MgV4O10 (space group Amm2), temperature: 300; r2SCAN+U; four-phonon contribution to the total scattering rate of heat-carrying phonons at 300 K (BTE, r2SCAN+U) 24.0 %; MFP above which phonons contribute half of κL at 300 K from the Boltzmann transport equation with r²SCAN+U 10.0 nm
NdCu3Fe4O12 (space group Im-3); r2SCAN+U+rVV10; four-phonon contribution to the total scattering rate of heat-carrying phonons at 300 K (BTE, r2SCAN+U) 3.3 %
SrCu3Ti4O12 (space group Im-3); r2SCAN+U; four-phonon contribution to the total scattering rate of heat-carrying phonons at 300 K (BTE, r2SCAN+U) 8.0 %
CaMn2SnO6 (space group P21), temperature: 300; r2SCAN+U; four-phonon contribution to the total scattering rate of heat-carrying phonons at 300 K (BTE, r2SCAN+U) 14.0 %; MFP above which phonons contribute half of κL at 300 K from the Boltzmann transport equation with r²SCAN+U 48.2 nm
ZnWO4 (zinc tungsten oxide) (space group P2/c); r2SCAN+U; four-phonon contribution to the total scattering rate of heat-carrying phonons at 300 K (BTE, r2SCAN+U) 7.0 %; r2SCAN+U isotope effect P = κ_pure/κ_nat − 1 on the lattice thermal conductivity at 300 K 0.63 %
Hg2W3O8 (space group P63mc); r2SCAN+U; four-phonon contribution to the total scattering rate of heat-carrying phonons at 300 K (BTE, r2SCAN+U) 11.8 %; r2SCAN+U isotope effect P = κ_pure/κ_nat − 1 on the lattice thermal conductivity at 300 K 0.36 %
kagome-staircase nickel orthovanadate, temperature: 300; r2SCAN+U+rVV10; four-phonon contribution to the total scattering rate of heat-carrying phonons at 300 K (BTE, r2SCAN+U) 3.0 %; MFP above which phonons contribute half of κL at 300 K from the Boltzmann transport equation with r²SCAN+U 89.4 nm
CuCdMn2O6 (space group C2/m), temperature: 300; r2SCAN+U; four-phonon contribution to the total scattering rate of heat-carrying phonons at 300 K (BTE, r2SCAN+U) 6.7 %; MFP above which phonons contribute half of κL at 300 K from the Boltzmann transport equation with r²SCAN+U 17.6 nm
O1-CoO2 (space group P-3m1); r2SCAN+U+rVV10; four-phonon contribution to the total scattering rate of heat-carrying phonons at 300 K (BTE, r2SCAN+U) 5.1 %; MFP above which phonons contribute half of κL at 300 K from the Boltzmann transport equation with r²SCAN+U 106.5 nm; κL enhancement in the isotopically pure crystal at 300 K (r2SCAN+U+vdW) 0.24 %
Gd3CuO6 (space group P-1), temperature: 300; r2SCAN+U; four-phonon contribution to the total scattering rate of heat-carrying phonons at 300 K (BTE, r2SCAN+U) 14.0 %; MFP above which phonons contribute half of κL at 300 K from the Boltzmann transport equation with r²SCAN+U 20.5 nm
LaMoO3 (space group Pnma), temperature: 300; r2SCAN+U; four-phonon contribution to the total scattering rate of heat-carrying phonons at 300 K (BTE, r2SCAN+U) 8.0 %; MFP above which phonons contribute half of κL at 300 K from the Boltzmann transport equation with r²SCAN+U 41.1 nm
Lu2V2O7 (space group P-1), temperature: 300; r2SCAN+U; four-phonon contribution to the total scattering rate of heat-carrying phonons at 300 K (BTE, r2SCAN+U) 5.0 %; MFP above which phonons contribute half of κL at 300 K from the Boltzmann transport equation with r²SCAN+U 54.6 nm
CuCrTeO6 (space group Pnn2), temperature: 300; r2SCAN+U; four-phonon contribution to the total scattering rate of heat-carrying phonons at 300 K (BTE, r2SCAN+U) 3.8 %; MFP above which phonons contribute half of κL at 300 K from the Boltzmann transport equation with r²SCAN+U 57.3 nm
NiTeO4 (space group P21/c), temperature: 300, grain: 20; r2SCAN+U; four-phonon contribution to the total scattering rate of heat-carrying phonons at 300 K (BTE, r2SCAN+U) 4.0 %; MFP above which phonons contribute half of κL at 300 K from the Boltzmann transport equation with r²SCAN+U 56.9 nm
AuTaO4 (space group P-1); r2SCAN+U; four-phonon contribution to the total scattering rate of heat-carrying phonons at 300 K (BTE, r2SCAN+U) 4.0 %
Mg4VO5 (space group C2/m), temperature: 300; r2SCAN+U; four-phonon contribution to the total scattering rate of heat-carrying phonons at 300 K (BTE, r2SCAN+U) 6.3 %; MFP above which phonons contribute half of κL at 300 K from the Boltzmann transport equation with r²SCAN+U 47.3 nm
Y2MnFeO6 (space group P21/c), temperature: 300, grain: 50; r2SCAN+U; four-phonon contribution to the total scattering rate of heat-carrying phonons at 300 K (BTE, r2SCAN+U) 5.2 %; MFP above which phonons contribute half of κL at 300 K from the Boltzmann transport equation with r²SCAN+U 39.1 nm; r2SCAN+U lattice thermal conductivity at 300 K for a grain size of 50 nm, normalized to the bulk value 59.4 %
SnVO4 (space group P-421m), temperature: 300; r2SCAN+U; four-phonon contribution to the total scattering rate of heat-carrying phonons at 300 K (BTE, r2SCAN+U) 6.6 %; MFP above which phonons contribute half of κL at 300 K from the Boltzmann transport equation with r²SCAN+U 27.6 nm
NiAsO3 (space group P21/c), temperature: 300; r2SCAN+U; four-phonon contribution to the total scattering rate of heat-carrying phonons at 300 K (BTE, r2SCAN+U) 16.2 %; MFP above which phonons contribute half of κL at 300 K from the Boltzmann transport equation with r²SCAN+U 3.6 nm
Ni2(TeO3)Cl2 (space group P21/m); r2SCAN+U+rVV10; four-phonon contribution to the total scattering rate of heat-carrying phonons at 300 K (BTE, r2SCAN+U) 11.0 %; MFP above which phonons contribute half of κL at 300 K from the Boltzmann transport equation with r²SCAN+U 37.4 nm
alpha-copper iodate; r2SCAN+U+rVV10; four-phonon contribution to the total scattering rate of heat-carrying phonons at 300 K (BTE, r2SCAN+U) 10.5 %; MFP above which phonons contribute half of κL at 300 K from the Boltzmann transport equation with r²SCAN+U 18.1 nm
ScV2O6 (space group P1), temperature: 300; r2SCAN+U; four-phonon contribution to the total scattering rate of heat-carrying phonons at 300 K (BTE, r2SCAN+U) 5.0 %; MFP above which phonons contribute half of κL at 300 K from the Boltzmann transport equation with r²SCAN+U 19.5 nm; r2SCAN+U isotope effect P = κ_pure/κ_nat − 1 on the lattice thermal conductivity at 300 K 0.03 %
Ni3(AsO4)2 (nickel orthoarsenate) (space group Cmce); r2SCAN+U+rVV10; four-phonon contribution to the total scattering rate of heat-carrying phonons at 300 K (BTE, r2SCAN+U) 3.0 %; MFP above which phonons contribute half of κL at 300 K from the Boltzmann transport equation with r²SCAN+U 87.1 nm
Li4CrCl6F (space group R3m), temperature: 300; r2SCAN+U; four-phonon contribution to the total scattering rate of heat-carrying phonons at 300 K (BTE, r2SCAN+U) 12.5 %; MFP above which phonons contribute half of κL at 300 K from the Boltzmann transport equation with r²SCAN+U 32.0 nm